DFT results

formula & case & method & remark & lowest eigenvalue of the saddle-point elastic dipole tensor relative to the orientation-averaged ground state (positive for lattice expansion) [eV] & middle eigenvalue of ΔP = P_saddle − ⟨P_ground state⟩, with ⟨ ⟩ the average over orientations (positive for lattice expansion) [eV] & max. principal value of the migration dipole tensor, transition state minus orientational average of the ground state (> 0 for expansion) [eV] \\
\hline
tetragonal GeO2 & interstitial Cu diffusion, path: the lowest for long-range travel along one line, charge +1 & PBEsol & a rival form or path lies close; not checked against measurements & -2.5 & -0.1 & 6.5 \\